With DFT-r2SCAN, we obtain for Na3ZrV2Se6 (C2/m) a principal component of the electric field gradient at the zirconium site of 2.69 ×10²¹ V/m², an electric field gradient asymmetry η at the zirconium nucleus of 0.06, a size of the Zr NMR quadrupolar coupling CQ of 11.5 MHz, a highest-frequency Zr NQR line of 3.44 MHz, a principal component of the electric field gradient at the vanadium site of -4.54 ×10²¹ V/m² and an electric field gradient asymmetry η at the vanadium nucleus of 0.65.